With r²SCAN, we obtain for GaZn$_3$Sr$_3$ (20$\bar{1}$) (space group C2/m) (remark: on (20−1), C next to Sr, H to Sr and Zn) a DFT-r2SCAN reaction barrier for CH$_4$ dissociation from the adsorbed molecular precursor of 1.31 eV, an energy barrier for dissociating gaseous CH$_4$ on the surface (r²SCAN) of 1.189 eV, a r2SCAN energy of CH$_4$ fragments coadsorbed on neighboring sites of -0.02 eV and a r2SCAN transition-state energy for CH$_4$ dissociation of 1.19 eV.